An atomically thin sheet of W3Mo2S7Se3 (Cm) (1 layer) was studied in r2SCAN+D3(BJ) (remark: doubtful), where its IP equals 5.59 eV.
Within DFT-PBEsol, Pd2P (010) (Cmc2_1) (8.3 Å film) (remark: doubtful) is found to have an electronic DOS in a window of about ±0.2 eV centered on the Fermi energy of 0.426 states/eV per atom.
Within DSH, In substituting for Tl (site 1 of 2) in FrTlCl3 (R-3) (1 in 6) is found to have a calculated largest gap near EF of 2.710 eV and a calculated E_LUMO − E_HOMO of 2.710 eV.
The (110) surface of BaYIn2 (P4/mmm) (13.8 Å film) was studied in WC, where its electron work function equals 3.12 eV.
Bromine replacing selenium (site 2 of 2) in Ca5MnSe6 (C2/m) (1 in 18) was studied in hybrid DFT (HSE06), where its calculated largest gap near EF equals 2.716 eV, its calculated E_LUMO − E_HOMO equals 0.000 eV, its cell spin magnetic moment equals 14 Bohr magnetons and its max. atomic spin moment ms equals 4.670 Bohr magnetons.
BaNbRhAs2 (100) (I-4m2) (8.2 Å film) was studied in hybrid DFT (HSE06), where its calculated VBM–CBM gap equals 0.00 eV.
Within DFT (LDA), an atomically thin sheet of PdGeSe4 (P2/m) (2 layers) is found to have an electron affinity χ of 5.49 eV.
HfRhGe (10-10) (P-62m) (11.3 Å film) was studied in DFT-PBEsol, where its electron work function equals 4.02 eV.
The (001) surface of CsO4Br (I41/amd) (18.5 Å film) was studied in BLYP (remark: doubtful: it includes the strain energy of another functional's geometry), where its surface formation energy equals 0.03 J m-2.
Within PBEsol+DMFT, RuRhPtAl3 (Amm2) is found to have a maximum long-time d-shell magnetic moment in the paramagnetic phase of 0.059 Bohr magnetons, a largest unscreened (instantaneous) d-shell local moment of 1.360 Bohr magnetons and a mass enhancement factor of 1.069.
Within mBEEF, neutral antisite manganese on the gallium sublattice in Mn2FeGa (P4/mmm) (32-atom cell, from the pure elements) (remark: doubtful: it includes the strain energy of another functional's geometry) is found to have a formation energy E_f of 0.32 eV.
Within DFT (r2SCAN), neutral carbon at an interstitial site in Ba6AgN (R-3) (32-atom cell) is found to have an electronic DOS in a window of about ±0.4 eV centered on the Fermi energy of 1.060 states/eV per atom.
Within DFT (LDA), Nb2Pt3S8Se2 (P-3m1) is found to have an electronic DOS in a window of about ±0.4 eV centered on the Fermi energy of 0.339 states/eV per atom.
CaLa2Te3 (10-10) (P-3m1) (7.8 Å film) was studied in DFT (r2SCAN), where its electron work function equals 3.11 eV.
Within r2SCAN+SOC, Mg3YCu3 (P6_3/m) is found to have a mean atomic volume of 18.5 Å³/atom.
Within PET-MAD-S 1.6 (machine-learned potential), Ca3Mg2Al (110) (P4/mmm) (5.4 Å film) is found to have a surface formation energy of 0.63 J m-2.
A (001)-oriented slab of YScSb2 (about 8 Å thick ({110} on the underlying cubic axes), with Bi for the outermost Sb) was studied in HSEsol, where its calculated VBM–CBM gap equals 0.00 eV.
A (110)-oriented slab of InGaAs2 (about 8 Å thick) was studied in HISS+SOC, where its calculated VBM–CBM gap equals 1.82 eV.
SrBi2HfS5O (P1) was studied in DFT (r2SCAN), where its electron band mass equals 1.30 m0.
W2Fe3P (10-10) (P6_3/mmc) (8.2 Å film) was studied in hybrid DFT (HSE06), where its net magnetization equals 1.31 μB/atom.
A sheet of V2CAs2 (R-3m) (1 layer) was studied in r2SCAN+D3(BJ), where its electronic DOS in a window of about ±0.2 eV centered on the Fermi energy equals 0.641 states/eV per atom.
Na3Ba3AsSb2 (P-62m) was studied in DFT-PBEsol, where its elastic Debye temperature θD equals 216.3 K.
Ni2In3 (11-20) (P-3m1) (6.5 Å film) was studied in HISS, where its electron work function equals 4.46 eV.
SrB2F8 (C2/m) was studied in hybrid DFT (HSE06), where its calculated largest gap near EF equals 10.70 eV and its calculated E_LUMO − E_HOMO equals 10.70 eV.
Cerium replacing calcium in orthorhombic CaTiO3 (Pnma) (1 in 8) was studied in TM (remark: doubtful), where its cell spin magnetic moment equals 0.442 Bohr magnetons and its max. atomic spin moment ms equals 0.735 Bohr magnetons.
Within TM, a neutral palladium monovacancy (site 3 of 4) in Ca2ZrPd9 (P4/mmm) (24-atom cell) is found to have an electronic DOS in a window of about ±0.4 eV centered on the Fermi energy of 0.600 states/eV per atom.
VB2 (P-3m1) was studied in optB88-vdW, where its electronic DOS in a window of about ±0.4 eV centered on the Fermi energy equals 0.405 states/eV per atom.
Within MACE-MPA-0 (machine-learned potential), BaSr3S4 (P6_3/mmc) is found to have a mean atomic volume of 29.4 Å³/atom.
A (11-20) film of ZrAuGa (about 9 Å thick, with Zn for the outermost Au) was studied in DFT (r2SCAN), where its electronic DOS in a window of about ±0.2 eV centered on the Fermi energy equals 0.596 states/eV per atom.
The (100) surface of BaMg2AuZn (I4mm) (6.7 Å film) was studied in MS1, where its electron work function equals 3.12 eV.
Neutral hydrogen at an interstitial site in Ti5Ge3 (Fmmm) (32-atom cell, Ti-rich) was studied in vdW-DF-C09 (remark: doubtful: it includes the strain energy of another functional's geometry), where its formation energy E_f equals -1.25 eV.
Within DFT (LDA), TaWMo2Se8 (Imm2) is found to have an electronic DOS in a window of about ±0.4 eV centered on the Fermi energy of 0.289 states/eV per atom.